When the reaction Si-N + H2 → Si-H + H-N of one molecule with one Si-N bond in Si-rich hydrogenated amorphous silicon nitride (a-SiN:H, 13 at.% H, Si52N56H16 supercell) (at one 1.79 Å bond picked as typical, with the attacked Si bonded to 1 H, 2 N and 1 Si, and the leaving N to 3 Si at angles of 108° and 115° to the bond) is calculated with transition-state theory on r²SCAN+rVV10 (remark: not checked against measurements; the glass is a bond-switching model; other bonds change too; no tunnelling or back reaction), the log10 of the prefactor in s⁻¹ (including the zero-point term, 25 °C) is 12.2, the log10 of the rate constant in s⁻¹ (once the molecule is beside the bond, 400 °C) is -2.2, the log10 of the rate per bond in s⁻¹ (in equilibrium with the gas at 1 bar, 400 °C) is -12.9, the log10 of the prefactor in s⁻¹ (including the zero-point term, 400 °C) is 12.1, the log10 of the rate constant in s⁻¹ (once the molecule is beside the bond, 900 °C) is 3.8 and the log10 of the rate per bond in s⁻¹ (in equilibrium with the gas at 1 bar, 900 °C) is -4.7.
When the reaction Si-C + NH3 → Si-NH2 + H-C of one molecule with one Si-C bond in SiOCN glass (H atomic fraction 11%, model stoichiometry Si40O40N18C10H14) (at one 1.89 Å bond picked for a low transition state, with the attacked Si bonded to 2 O, 1 N and 1 C, and the leaving C to 2 H and 2 Si at angles of 101°, 111° and 118° to the bond) is calculated with transition-state theory on r²SCAN+rVV10 (remark: not checked against measurements; the glass is a bond-switching model; no tunnelling or back reaction), the log10 of the prefactor in s⁻¹ (including the zero-point term, 900 °C) is 11.8.
We ran transition-state theory on r²SCAN+rVV10 on the reaction Si-N + HF → Si-F + H-N of one molecule with one Si-N bond in a-SiCN:H with 21 at.% H (modeled as Si46N32C26H28) (one representative 1.73 Å bond, attacked Si coordinated by 2 N and 2 C, leaving N by 3 Si at 121° and 122° to that bond) (remark: not checked against measurements; the glass is a bond-switching model; the highest of 2 saddles; rough, as the saddle's unstable mode wasn't resolved; the attacked bond doesn't fully break; no tunnelling or back reaction) and found that its log10 of the prefactor in s⁻¹ (including the zero-point term, 25 °C) is 11.4, its log10 of the prefactor in s⁻¹ (including the zero-point term, 400 °C) is 12.1 and its log10 of the prefactor in s⁻¹ (including the zero-point term, 900 °C) is 12.3.
We ran transition-state theory on r²SCAN+rVV10 on the reaction P=O + NH3 → P(NH2)-OH of one molecule with one P=O bond in amorphous Si28B6P4O75 (BPSG, 3 B : 2 P : 14 Si) (at one 1.45 Å bond picked for a low transition state, with the attacked P bonded to O at 1.45, O at 1.56, O at 1.57 and O at 1.58 Å, and the double bond's O to P at 1.45 Å, the 1st of 2 such) (remark: not checked against measurements; the glass is a bond-switching model; no tunnelling or back reaction) and found that its log10 of the prefactor in s⁻¹ (including the zero-point term, 25 °C) is 12.4, its log10 of the rate constant in s⁻¹ (once the molecule is beside the bond, 400 °C) is 0.3, its log10 of the rate per bond in s⁻¹ (in equilibrium with the gas at 1 bar, 400 °C) is -2.1, its log10 of the prefactor in s⁻¹ (including the zero-point term, 400 °C) is 11.5, its log10 of the rate constant in s⁻¹ (once the molecule is beside the bond, 900 °C) is 4.8 and its log10 of the rate per bond in s⁻¹ (in equilibrium with the gas at 1 bar, 900 °C) is 1.1.
When the reaction Si-O + HCl → Si-Cl + H-O of one molecule with one Si-O bond in porous organosilicate glass (SiCOH) with a CH3:Si ratio of 2:3 (Si27C18O45H54 model) (for one representative 1.61 Å Si–O bond, attacked Si coordinated by 4 O, leaving O by 2 Si, Si–O–Si angle 149°) is calculated with transition-state theory on r²SCAN+rVV10 (remark: not checked against measurements; the glass is a bond-switching model; rough, as the saddle's unstable mode wasn't resolved; no tunnelling or back reaction), the log10 of the prefactor in s⁻¹ (including the zero-point term, 900 °C) is 11.1.
We ran transition-state theory on r²SCAN+rVV10 on the reaction Si-O + HBr → Si-Br + H-O of one molecule with one Si-O bond in phosphosilicate glass with one P to eight Si (modelled as Si32P4O74) (at one 1.63 Å bond picked for a low transition state, with the attacked Si bonded to 4 O, and the leaving O to 2 Si at an angle of 126° to the bond) (remark: not checked against measurements; the glass is a bond-switching model; rough, as the saddle's unstable mode wasn't resolved; the attacked bond doesn't fully break; no tunnelling or back reaction) and found that its log10 of the prefactor in s⁻¹ (including the zero-point term, 25 °C) is 11.8, its log10 of the rate constant in s⁻¹ (once the molecule is beside the bond, 400 °C) is 3.9, its log10 of the rate per bond in s⁻¹ (in equilibrium with the gas at 1 bar, 400 °C) is -0.9, its log10 of the prefactor in s⁻¹ (including the zero-point term, 400 °C) is 12.0, its log10 of the rate constant in s⁻¹ (once the molecule is beside the bond, 900 °C) is 7.4 and its log10 of the rate per bond in s⁻¹ (in equilibrium with the gas at 1 bar, 900 °C) is 1.7.
We ran transition-state theory on r²SCAN+rVV10 on the reaction Si-C + NH3 → Si-NH2 + H-C of one molecule with one Si-C bond in a-SiOC (9 at.% C, H-free, Si42C10O64 supercell) (for a representative 1.97 Å bond between the Si under attack (bound to 3 O, 1 C) and the leaving-group C (bound to 4 Si, at 100°, 110° and 111° to the bond)) (remark: not checked against measurements; the glass is a bond-switching model; other bonds change too; includes the molecule's move from another atom, where it may react more easily; rough, as the saddle's unstable mode wasn't resolved; no tunnelling or back reaction) and found that its log10 of the prefactor in s⁻¹ (including the zero-point term, 25 °C) is 12.3, its log10 of the rate constant in s⁻¹ (once the molecule is beside the bond, 400 °C) is -2.1, its log10 of the prefactor in s⁻¹ (including the zero-point term, 400 °C) is 12.4, its log10 of the rate constant in s⁻¹ (once the molecule is beside the bond, 900 °C) is 4.1 and its log10 of the prefactor in s⁻¹ (including the zero-point term, 900 °C) is 12.4.
We ran transition-state theory on r²SCAN+rVV10 on the reaction Si-Si + H2O → Si-OH + H-Si of one molecule with one Si-Si bond in amorphous SiO_x (x = 1.75) in a supercell of composition Si40O70 (at one 2.29 Å bond picked for a low transition state and as typical, with the attacked Si bonded to 3 O and 1 Si, and the leaving Si to 3 O and 1 Si at angles of 100°, 109° and 120° to the bond) (remark: not checked against measurements; the glass is a bond-switching model; other bonds change too; no tunnelling or back reaction) and found that its log10 of the prefactor in s⁻¹ (including the zero-point term, 900 °C) is 13.5.
When the reaction Si-N + HCl → Si-Cl + H-N of one molecule with one Si-N bond in a-SiCN:H with 39 at.% H (modeled as Si36N22C28H54) (at one 1.79 Å bond picked for a low product and as typical, with the attacked Si bonded to 4 N, and the leaving N to 3 Si at angles of 112° and 127° to the bond) is calculated with transition-state theory on r²SCAN+rVV10 (remark: not checked against measurements; the glass is a bond-switching model; the highest of 3 saddles; a higher saddle may lie on the way; no tunnelling or back reaction), the log10 of the prefactor in s⁻¹ (including the zero-point term, 900 °C) is 11.2.
We ran transition-state theory on r²SCAN+rVV10 on the reaction Si-F + H2 → Si-H + HF of one molecule with one Si-F bond in fluorinated silica glass (SiOF) at 7 at.% F (simulated as Si36F8O68) (attack at Si with bonds of 1.59 Å to F and 1.61, 1.61 and 1.61 Å to O, leaving F attached to 1 Si, at one 1.59 Å bond selected for a low-energy TS) (remark: not checked against measurements; the glass is a bond-switching model; no tunnelling or back reaction) and found that its log10 of the prefactor in s⁻¹ (including the zero-point term, 900 °C) is 10.1.
We ran transition-state theory on r²SCAN+rVV10 on the reaction Si-N + NH3 → Si-NH2 + H-N of one molecule with one Si-N bond in SiBCN glass (H atomic fraction 8%, model stoichiometry Si28B24N54C8H10) (one site selected for a low-lying transition state and product, d(Si–N) = 1.84 Å, ∠Si–N–Si = 108° and 129° involving this bond, attacked Si with 4 N neighbors, leaving N with 3 Si) (remark: not checked against measurements; the glass is a bond-switching model; no tunnelling or back reaction) and found that its log10 of the prefactor in s⁻¹ (including the zero-point term, 25 °C) is 12.7, its log10 of the prefactor in s⁻¹ (including the zero-point term, 400 °C) is 12.6 and its log10 of the prefactor in s⁻¹ (including the zero-point term, 900 °C) is 12.6.
When the reaction Si-N + CH3OH → Si-OCH3 + H-N of one molecule with one Si-N bond in a-SiN:H with 20 at.% H (Si44N62H26 model) (at one 1.79 Å bond picked for a low transition state, with the attacked Si bonded to 1 H and 3 N, and the leaving N to 1 H and 2 Si at angles of 119° and 126° to the bond) is calculated with transition-state theory on r²SCAN+rVV10 (remark: not checked against measurements; the glass is a bond-switching model; no tunnelling or back reaction), the log10 of the prefactor in s⁻¹ (including the zero-point term, 25 °C) is 14.4, the log10 of the rate constant in s⁻¹ (once the molecule is beside the bond, 400 °C) is 10.8, the log10 of the prefactor in s⁻¹ (including the zero-point term, 400 °C) is 13.6, the log10 of the rate constant in s⁻¹ (once the molecule is beside the bond, 900 °C) is 11.8 and the log10 of the prefactor in s⁻¹ (including the zero-point term, 900 °C) is 13.4.